Simulation summary

Sr₂YN₂ in R-3m | r2SCAN+rVV10 | modulus of rigidity (G): 16 GPa | elastic modulus (E): 44 GPa
(H3O)PbFe5(HSO4)6(SO4)6 in P1 | r2SCAN+U | modulus of rigidity (G): 18 GPa | elastic modulus (E): 42 GPa